Computed values

| crystal | symmetry | system | method | remark | result |
|---|---|---|---|---|---|
| polar orthorhombic (Pca21) Hf0.5Zr0.5O2 with Mg on 3.12% of the cation sites and compensating vacancies on 1.56% of the O sites | - | (111) film at -3% biaxial strain, one quasi-random Zr16Hf15MgO63 cell, uniform polarization reversal with oxygen crossing the cation planes, through Pbcm | r2SCAN+rVV10 | this method missed its lab check; real films switch at far lower fields | intrinsic coercive field from the path's steepest slope (forward) 14.0 MV/cm; intrinsic coercive field from the path's steepest slope (backward) 14.3 MV/cm |
| InGaZnO4 with an amorphous structure | - | O atom (bonded to 3 Ga; 3.92 Å from the defect) at an O vacancy (charge 0; the missing O was bonded to 3 In and 1 Ga; nearest metals In at 1.5 Å, In at 2.1 Å, Ga at 2.5 Å, In at 2.8 Å and Ga at 3.5 Å) | r²SCAN | such values missed their lab check; a learned potential made the glass | quadrupole coupling C_Q of ¹⁷O 6.52 MHz; field-gradient asymmetry η 0.33 |
| V_O + H near the interface of a-HfO2 on a-In3GaZn2O8 | - | 2.0 Å from interface 1 on the amorphous HfO2 side | TASK | one site in one model; the passivant doesn't stay bonded at the defect; its depth differs with its charge; the same calculation in HSE06 missed its lab check | transition level above valence band of amorphous In3GaZn2O8 (+3/+1) 1.89 eV |
| the reaction SiCl* → Cl* + Si* on Si-terminated Mo3Si(110) | - | - | harmonic transition-state theory on r2SCAN+rVV10//rev-vdW-DF2 | the same calculation in rev-vdW-DF2 missed its lab check on barriers | log10 of the forward rate constant in s⁻¹ (200 °C) 8.7; log10 of the forward rate constant in s⁻¹ (300 °C) 9.3; log10 of the forward rate constant in s⁻¹ (400 °C) 9.8; log10 of the backward rate constant in s⁻¹ (300 °C, per site at unit coverages) 8.6 |
| hexagonal TaSi2 | No. 180 | randomly located oxygen interstitial defects (O_i), defect-to-lattice-site ratio 12.2:100 | PBEsol | the interstitials may not be on their most stable site | typical distance from O to the nearest O 2.50 Å; typical distance from O to the nearest Ta 2.07 Å; typical distance from O to the nearest Si 1.70 Å; typical distance from Ta to the nearest Ta 3.19 Å; typical distance from Ta to the nearest Si 2.58 Å; typical distance from Si to the nearest Si 2.51 Å |
| rutile TiO2 | No. 136 | Al on the Ti site (AlTi), charge 0, spin 1/2, about C1 symmetry, nucleus: Ti with 6 O at 1.84 to 2.17 Å, 2.17 Å from the atom with the most spin | HSE06 | - | principal ⁴⁷Ti hyperfine value (smallest in size) 2.37 MHz; principal ⁴⁷Ti hyperfine value (middle in size) 2.70 MHz; principal ⁴⁷Ti hyperfine value (largest in size) 2.97 MHz; core-polarization part of the isotropic ⁴⁷Ti hyperfine coupling -0.90 MHz |
| w-Al0.917Mg0.042Ti0.042N with a 180° domain wall on (11-20) | - | armchair inversion domain boundary, single random configuration of 240 sites | r2SCAN+rVV10 | - | lattice constant a (of a single domain) 3.123 Å; lattice constant c (of a single domain) 4.984 Å |
| amorphous Si3N4 with 4.3 NH2 and 4.3 NH per 100 Å² of surface | - | reaction N-H* + SiMe3(NEt2) → N-SiMe3* + HNEt2 (SiMe3(NEt2) = (diethylamino)trimethylsilane), 1.16 nm² supercell | ωB97M-V//r2SCAN+rVV10 | not checked against measurements; its edge-sharing tetrahedra may be unusually reactive; one patch of a glass that a learned potential made; the slab has a lower form | reaction energy (from the separated reactants to the adsorbed products) -1.11 eV; reaction energy (from the separated reactants to the separated products) -0.41 eV; reaction energy (from the separated reactants to the separated products, with the surface annealed) -0.54 eV; desorption energy of the gaseous product 0.70 eV |